In experiments on KZnF3 (Pm-3m), a = 4.055 Å (cubic perovskite, X-ray diffraction). At the vdW-DF2 level, perovskite KZnF3 [Pm-3m] shows an a-axis length of 4.161 Å.